r²SCAN+D3(BJ) predicts that a sheet of HfZrSn2S8 in Pm (1 layer) has a hole mass (harmonic mean over directions) of 0.376 m_e.